Calculated properties

[PBE+D3] ZnGeN2 (P3m1), neutral Zn-on-Ge antisite, 36-atom cell: net μ_spin per cell = 0.000 μ_B, maximum local spin moment = 0.000 μ_B
[GGA-PBEsol] NbCuO3 (No. 167), (11-20) surface plane, d_slab = 5.1 Å: CBM depth below vacuum = 4.12 eV
[SCAN] Mo3NbS5Se3 (No. 156), point defect V_Se[0] (site 1 of 3), 36-atom supercell: density of states N(E) averaged over approximately EF ± 0.4 eV = 0.226 states/eV per atom
[AM05] ZnPtLa2Ge2 (No. 187), point defect V_Pt[0], 24-atom supercell: density of states N(E) averaged over approximately EF ± 0.4 eV = 0.651 states/eV per atom
[GGA-PBE] C15 Cu2Mg, point defect O_i[0], 24-atom supercell: density of states N(E) averaged over approximately EF ± 0.4 eV = 0.328 states/eV per atom
[PET-OMAD-S (machine-learned potential)] KCs (No. 221): ΔH_mix from the Im-3m end members Cs and K = 1.016 meV atom⁻¹
[GGA-PBEsol] Na3OBr (Pm-3m): average volume per atom = 18.8 Å3/atom
[r²SCAN] rock-salt NbC (Fm-3m), (001) surface, 6.7 Å film: E_vac − EF = 3.49 eV [expt.: NbC (Fm-3m): work function 3.8 eV]
[GGA-PBE] Hg2Cd2SeTe3 (No. 156), point defect As_Se, 1/4 substitution (remark: doubtful): net μ_spin per cell = 0.341 μ_B, maximum local spin moment = 0.051 μ_B
[GGA-PBEsol] Co3Ru2Si5 (No. 123), point defect Ni_Co (14-fold site), 1/12 substitution: lattice parameter a = 2.869 Å, lattice parameter c = 13.64 Å, average of the 14 shortest interatomic distances from the doping site = 2.584 Å, relative change in mean atomic volume = 0.236 %
[PBE+D3(BJ)] InTe (P-6m2), sheet, 2 layers: CBM depth below vacuum = 4.02 eV
[GGA-PBEsol] Cd3SSeTe (No. 156), biaxially strained by -1.5% in the ordered crystal's own (0001) plane: lattice parameter a = 4.270 Å, lattice parameter c = 10.80 Å